Simulation summary

| Formula | Symmetry | Case | Method | Calculated energy gap [eV] |
|---|---|---|---|---|
| LaPdSb | No. 216 | cell parameters taken from ErPdSb | HSE | 0.64 |